First-principles data

Formula & Symmetry & System & Method & Remark & Result \\
\hline
underdense amorphous InGaZnO4 of density 5.24 g/cm³ & - & O atom (neighbours Zn at 1.94 Å (which has 4 O), In at 2.09 Å (5 O), Zn at 2.10 Å (4 O), In at 2.23 Å (5 O); 2.66 Å from the defect) at interstitial H (charge 0; as H on metal; nearest metals Zn at 1.8 Å, Ga at 3.1 Å, Zn at 3.2 Å, In at 3.2 Å and In at 3.3 Å) & r2SCAN & a learned potential made the glass; this form is never the stable one in HSE06 & net s spin on the atom (in its PAW sphere) 0.002 electrons; net p spin on the atom (in its PAW sphere) 0.047 electrons \\
gas-phase reaction Ge(acnac)2 → Ge(acnac) + acnac & - & acnac: 4-methylamino-3-penten-2-onato & PBE0-D3(BJ) & - & Ge-N distance to the leaving ligand in the reactant 2.217 Å; Ge-O distance to the leaving ligand in the reactant 1.931 Å; total Wiberg-Mayer bond order to the leaving ligand 0.98; Bader charge on the leaving ligand in the reactant -0.66 e; electronic dissociation energy to unrelaxed fragments 383 kJ/mol \\
amorphous phase of In-Ga-Zn-O with 1:1:4 cation stoichiometry & - & Zn atom (bonded to 4 O; 2.62 Å from the defect) at interstitial H (charge -1; as H on metal; nearest metals Zn at 1.7 Å, Zn at 1.8 Å, Zn at 2.4 Å, Zn at 2.6 Å and Zn at 2.6 Å) & r2SCAN & not checked against measurements; a learned potential made the glass; usually not the lowest form at this charge; without the cell's charged background, about 0.2 eV higher per unit of positive charge; with the core hole its sign may differ & initial-state Zn 1s binding-energy shift (relative to its element's mean in the defect-free film) -0.06 eV; initial-state Zn 1s binding-energy shift (relative to the same atom without the defect) -0.01 eV \\
the bcc Ta(110) / Al-terminated θ-CuAl2(110) junction & - & listed from the bottom up, matched at 10:4 surface cells, strained by up to 1.4%, each crystal's close-packed rows turned from the last one's by 3° & r2SCAN & an idealized interface; a lower structure may exist & interlayer spacing (between the lower Ta and the upper CuAl2) 2.06 Å; shortest Ta-Al distance (between the lower Ta and the upper CuAl2) 2.65 Å; shortest Ta-Cu distance (between the lower Ta and the upper CuAl2) 2.49 Å \\
gas-phase dissociative electron attachment e⁻ + BuPO3H2 → CH3CH2CH2CH2P(O)OH + OH⁻ & - & parent molecule: butylphosphonic acid & PBE0-D3(BJ)//ωB97X-D3(BJ) & not checked against measurements & thermochemical threshold energy at 0 K 3.34 eV \\
BaAu2In2 & Pnma & r2SCAN-relaxed structure, b < a < c & LAK + Boltzmann transport with a constant mean free path & not checked against measurements & transverse orbital magnetoresistance Δρ/ρ (averaged over three axes, with field times mean free path at 100 T nm) 5.2 %; transverse orbital magnetoresistance Δρ/ρ (averaged over three axes, with field times mean free path at 1000 T nm) 97 %; longitudinal orbital magnetoresistance Δρ/ρ (averaged over three axes, with field times mean free path at 100 T nm) 2.6 %; longitudinal orbital magnetoresistance Δρ/ρ (averaged over three axes, with field times mean free path at 1000 T nm) 36 % \\
surface step IrF5* + AlH3F* → IrHF5* + AlH2F* on the Al/Ir-terminated (110) face of IrAl & - & - & harmonic transition-state theory on rev-vdW-DF2 & this method missed its lab check on barriers; a bond is so stretched that an adsorbate may be little more than its pieces; only an estimate, as no saddle converged & log10 of the backward rate constant in s⁻¹ (300 °C, per site at unit coverages) 7.7 \\
the gas-phase dissociative ionization e⁻ + MoO(OH)2 → Mo(OH)2 + O⁺ + 2 e⁻ & - & - & B2GP-PLYP-D3(BJ)//ωB97X-D3(BJ) & not checked against measurements; a ground state's spin is unsure & thermochemical threshold energy at 0 K 20.55 eV \\
SrIn2 & P6_3/mmc & r2SCAN lattice parameters and atomic positions & r2SCAN & - & mean Fermi velocity 5.76 ×10⁵ m/s \\
gas-phase dissociative electron attachment e⁻ + Zr(iPr)(OMe)3 → Zr(iPr)(OMe)2⁻ + OCH3 & - & - & B2GP-PLYP-D3(BJ)//ωB97X-D3(BJ) & not checked against measurements & thermochemical threshold energy at 0 K 4.83 eV \\
monoclinic ZrO2 & P21/c & As on O's site, charge 0, spin 1/2, on the O site with 3 Zr at a mean 2.09 Å, about C1 symmetry, nucleus: O with 4 Zr at 2.10 to 2.35 Å, 2.88 Å from the atom with the most spin & r2SCAN on HSE06 geometries & this charge is never the stable one & quadrupole coupling eQVzz/h of ¹⁷O -1.09 MHz; net spin on the atom (in its Voronoi cell) 0.017 electrons \\
gaseous Ti(C5Me5)(OMe) & - & name: methoxo(pentamethylcyclopentadienyl)titanium & ωB97M-V//ωB97X-D3(BJ) & not checked against measurements & vertical ionization energy 5.56 eV; adiabatic ionization energy 5.48 eV \\